DFT results

## InCu3O2 (Pmma), at 4 GPa
PBE results
remark: doubtful: it relaxed to a cell whose proportions differ from the given one's by over 8%
mean density of states in a window of roughly ±0.4 eV centred on EF: 0.158 states/eV per atom

## ordered Hf₀.₃₇₅Zr₀.₆₂₅N (P3m1)
LDA results
mean density of states in a window of roughly ±0.4 eV centred on EF: 0.252 states/eV per atom
total energy with respect to the P6̄m2 configuration with 38% unlike-atom pairs: 0.482 meV per atom

## TiMo₄Cr₃N₈ (P3m1)
PBEsol results
mean density of states in a window of roughly ±0.4 eV centred on EF: 0.538 states/eV per atom

## Pb3ZrNb2O9 (P4mm), +1.6% uniaxial strain along [001], other dimensions held
r2SCAN results
mean density of states in a window of roughly ±0.4 eV centred on EF: 0.288 states/eV per atom
E_strain: 2.794 meV per atom
σ (uniaxial, tension positive): 3.843 GPa

## W₂MoReS₈ (P3m1), under an applied pressure of 2 GPa
PBE+D3(BJ) results
mean density of states in a window of roughly ±0.4 eV centred on EF: 0.243 states/eV per atom

## TiRh2CuAl8 (Cmmm)
r2SCAN results
mean density of states in a window of roughly ±0.4 eV centred on EF: 0.330 states/eV per atom

## FeSb (Cmcm), +1% biaxial strain in the (001) plane
rSCAN results
mean density of states in a window of roughly ±0.4 eV centred on EF: 0.691 states/eV per atom
maximum spin magnetic moment on a single atom: 2.187 μ_B

## ordered W₀.₅Mo₀.₅As₀.₅P₀.₅ (Pmm2), under uniaxial strain of +4.5% in the [010] direction
PBE results
mean density of states in a window of roughly ±0.4 eV centred on EF: 0.536 states/eV per atom
E_strain: 25.00 meV per atom
σ (uniaxial, tension positive): 10.86 GPa

## ZrMn₂ Laves phase
PBE results
mean density of states in a window of roughly ±0.4 eV centred on EF: 1.252 states/eV per atom
spin polarisation in the vicinity of the Fermi level: 14.10 %
maximum spin magnetic moment on a single atom: 0.983 μ_B

## ordered TaWSe₂.₅Te₁.₅ (P3m1)
PBE results
mean density of states in a window of roughly ±0.4 eV centred on EF: 0.412 states/eV per atom

## TaNbC (P3m1), +1.5% uniaxial strain along [0001]
PBE results
mean density of states in a window of roughly ±0.4 eV centred on EF: 0.365 states/eV per atom
E_strain: 3.783 meV per atom
σ (uniaxial, tension positive): 5.822 GPa

## TiNbAlC (P63mc)
SCAN results
mean density of states in a window of roughly ±0.4 eV centred on EF: 0.326 states/eV per atom

## RhPtCu₂Al₈ (C222)
PBEsol results
mean density of states in a window of roughly ±0.4 eV centred on EF: 0.400 states/eV per atom

## CuSnZnO₃ (P4mm)
rev-vdW-DF2 results
remark: doubtful
mean density of states in a window of roughly ±0.4 eV centred on EF: 0.260 states/eV per atom

## HfW₄NbC₆ (P3m1)
optB88-vdW results
mean density of states in a window of roughly ±0.4 eV centred on EF: 0.447 states/eV per atom

## TaMo₃S₅Te₃ (Pm)
LDA results
mean density of states in a window of roughly ±0.4 eV centred on EF: 0.314 states/eV per atom

## Sb (Cmce)
PBE+D3(BJ) results
mean density of states in a window of roughly ±0.4 eV centred on EF: 0.263 states/eV per atom

## BaCo₂AsPO₈ (R3), biaxial ε∥ = -3%, (0001) plane
LDA results
remark: doubtful
mean density of states in a window of roughly ±0.4 eV centred on EF: 0.298 states/eV per atom
spin polarisation in the vicinity of the Fermi level: -98.57 %

## AgInSnO4 (Pmc21)
PBE results
mean density of states in a window of roughly ±0.4 eV centred on EF: 0.046 states/eV per atom

## HgSe (P3₁21), lattice parameters set to HgS values
PBEsol results
mean density of states in a window of roughly ±0.4 eV centred on EF: 0.379 states/eV per atom

## Sb₂PI (P3m1), under an applied pressure of 6 GPa
r²SCAN+rVV10 results
mean density of states in a window of roughly ±0.4 eV centred on EF: 0.363 states/eV per atom

## MoCoAl₁₀ (R3̄), under uniaxial strain of -0.5% in the [11̄00] direction
LDA results
mean density of states in a window of roughly ±0.4 eV centred on EF: 0.457 states/eV per atom
E_strain: 0.121 meV per atom
σ (uniaxial, tension positive): -0.519 GPa

## ordered PtSe₁.₅Te₀.₅ (P3̄m1), biaxial ε∥ = +2%, (0001) plane
r²SCAN+D3(BJ) results
mean density of states in a window of roughly ±0.4 eV centred on EF: 0.276 states/eV per atom
E_strain: 9.883 meV per atom
mean in-plane stress σ∥ (positive = tensile): 3.537 GPa

## VSn₄S₉Se (P3m1), biaxial ε∥ = +2.4%, (0001) plane
PBEsol results
mean density of states in a window of roughly ±0.4 eV centred on EF: 0.223 states/eV per atom
spin polarisation in the vicinity of the Fermi level: 74.53 %
maximum spin magnetic moment on a single atom: 1.325 μ_B

## Au₂PdSn₃ (R3̄c)
LDA results
mean density of states in a window of roughly ±0.4 eV centred on EF: 0.343 states/eV per atom

## Na₂Mn₃P₂Cl₂ (C2/c)
PBEsol results
mean density of states in a window of roughly ±0.4 eV centred on EF: 0.403 states/eV per atom
spin polarisation in the vicinity of the Fermi level: -19.86 %
maximum spin magnetic moment on a single atom: 3.085 μ_B

## Na₂LiTe₃ (Cmcm)
PBE results
mean density of states in a window of roughly ±0.4 eV centred on EF: 0.350 states/eV per atom

## WMo₂VTe₈ (Pm), biaxial ε∥ = -1%, (001) plane
PBE+D3(BJ) results
mean density of states in a window of roughly ±0.4 eV centred on EF: 0.361 states/eV per atom
E_strain: 2.471 meV per atom
mean in-plane stress σ∥ (positive = tensile): -1.675 GPa

## Ba3Mg2Zr3Sb10 (Amm2)
MS2 results
mean density of states in a window of roughly ±0.4 eV centred on EF: 0.541 states/eV per atom

## WVS₂Se₂ (P3̄m1)
LDA results
mean density of states in a window of roughly ±0.4 eV centred on EF: 0.334 states/eV per atom
spin polarisation in the vicinity of the Fermi level: -6.33 %
maximum spin magnetic moment on a single atom: 0.644 μ_B

## Sb3O7F (Cmmm), -1% biaxial strain in the (010) plane
PBE results
mean density of states in a window of roughly ±0.4 eV centred on EF: 0.056 states/eV per atom
E_strain: 3.900 meV per atom
mean in-plane stress σ∥ (positive = tensile): -4.661 GPa

## Bi2Se (P-3m1)
PBE results
remark: doubtful
mean density of states in a window of roughly ±0.4 eV centred on EF: 0.470 states/eV per atom